Computed values

When AlH3I adsorbed on Al-terminated γ-TiAl(110) is calculated with rev-vdW-DF2 (remark: a bond is so stretched that an adsorbate may be little more than its pieces), the d(Al_ads–Ti_surf), shortest is 2.74 Å, the shortest bond from adsorbate Al to surface Al is 2.77 Å, the d(H_ads–Al_surf), shortest is 1.77 Å, the d(H_ads–Ti_surf), shortest is 1.85 Å, the d_Al–H of the adsorbed species is 1.78 Å and the d_Al–I of the adsorbed species is 2.54 Å.
We ran rev-vdW-DF2 on AlHI adspecies on the Al termination of Al3Ti(110) and found that its d(Al_ads–Ti_surf), shortest is 2.60 Å, its shortest bond from adsorbate Al to surface Al is 2.64 Å, its d(H_ads–Al_surf), shortest is 1.78 Å, its d_Al–H of the adsorbed species is 1.79 Å and its d_Al–I of the adsorbed species is 2.54 Å.
When AlCl3 on bare TiN(111) (Ti termination) (molecularly adsorbed at 1.08 per nm²) is calculated with rev-vdW-DF2 (remark: at best metastable, as a reacted form is lower in r2SCAN+rVV10), the length of the shortest adsorbate-to-surface Al-Ti bond is 2.72 Å.
When AlEt3 adsorbed on bare Ti(0001) (molecularly adsorbed at 0.84 per nm²) is calculated with r²SCAN+rVV10 (remark: the slab's magnetism is unchecked; the slab's magnetism is probably much exaggerated; at best metastable, as a reacted form is lower in r2SCAN+rVV10), the length of the shortest adsorbate-to-surface Al-Ti bond is 2.68 Å, the length of the shortest adsorbate-to-surface C-Ti bond is 2.34 Å, the length of the shortest adsorbate-to-surface H-Ti bond is 1.96 Å, the largest Al-C bond length change upon adsorption is 0.223 Å, the largest C-H bond length change upon adsorption is 0.099 Å and the largest C-C bond length change, adsorbed minus free molecule is 0.013 Å.